r2SCAN+rVV10 run on clean TiN(100), reaction RuCp2 → C10H9Ru* + H* (by C-H scission, with the H going to the surface's N; RuCp2 = bis(cyclopentadienyl)ruthenium), 1.16 nm² surface unit cell finished: Bader partial charge on the reacting Ti atom in the transition-state structure = 1.88 e, Bader partial charge on the reacting N atom in the transition-state structure = -1.74 e, Bader partial charge on the reacting C atom in the transition-state structure = -0.45 e, Bader partial charge on the reacting H atom in the transition-state structure = 0.35 e
r2SCAN+rVV10 run on amorphous TiO2 with 4.1 OH per nm², reaction SiMe3(NMe2) → SiMe3* + NMe2* (SiMe3(NMe2) = (dimethylamino)trimethylsilane), 1.46 nm² cell (remark: one patch of a glass that a learned potential made) finished: Bader partial charge on the reacting Ti atom in the transition-state structure = 2.33 e, Bader partial charge on the reacting O atom in the transition-state structure = -1.31 e, Bader partial charge on the reacting Si atom in the transition-state structure = 3.00 e, Bader partial charge on the reacting N atom in the transition-state structure = -1.29 e
r2SCAN+rVV10 run on bare C54-phase TiSi2(001), reaction BuSH → C4H9S* + H* (by C-H scission; BuSH = butanethiol), 1.57 nm² surface unit cell (remark: other bonds change too; the slab has a lower form) finished: Bader partial charge on the reacting Ti atom in the transition-state structure = 1.38 e, Bader partial charge on the reacting Si atom in the transition-state structure = -0.27 e, Bader partial charge on the reacting C atom in the transition-state structure = -0.32 e, Bader partial charge on the reacting H atom in the transition-state structure = -0.29 e
r2SCAN+rVV10 run on (101)-oriented α-cristobalite SiO2 with 4.9 single surface silanol groups per square nanometer, etch step (*O)3TiF + HF(g) + H2O(g) → (*O)2TiF2···*OH + H2O(g) (HF adding across the Ti-O back bond, with H2O as the proton's relay; Ti in place of the reacting Si atom), 1.63 nm² supercell (remark: charges from the smooth valence density) finished: q_Bader(reacting Ti) at the TS = 2.39 e, q_Bader(reacting F) at the TS = -0.74 e
r2SCAN+rVV10 run on NH2/NH-terminated β-Si3N4(0001) (6.0 NH2 nm⁻², 6.0 NH nm⁻²), reaction N-Ti(NMe2)3* + NH3 → N-Ti(NH2)(NMe2)2* + HNMe2 (co-reactant's ligand exchange; following N-H* + Ti(NMe2)4 → N-Ti(NMe2)3* + HNMe2; the grafted Ti is bonded to one NH of the surface), surface cell area 1.50 nm² finished: q_Bader of the reacting Ti atom at the TS = 2.13 e, q_Bader of the reacting H atom at the TS = 0.49 e
r2SCAN+rVV10 run on bare ruthenium(0001), reaction TiCl4 → TiCl3* + Cl* at a full inhibitor layer of (dimethylamino)trimethylsilane (bound by SiMe3(NMe2) → SiC5H14N* + ½ H2; 1.9 per nm²), less one molecule per cell,, 1.57 nm² surface unit cell (remark: an unconfirmed saddle) finished: Bader partial charge on the reacting Ti atom in the transition-state structure = 1.69 e, Bader partial charge on the reacting Cl atom in the transition-state structure = -0.59 e
r2SCAN+rVV10 run on bare Co(0001), reaction Ti(NMe2)4 → Ti(NMe2)3* + NMe2* (Ti(NMe2)4 = tetrakis(dimethylamido)titanium), 0.84 nm² cell (remark: crowded by its periodic images; the saddle may be that of another motion) finished: Bader partial charge on the reacting Ti atom in the transition-state structure = 1.89 e, Bader partial charge on the reacting N atom in the transition-state structure = -1.09 e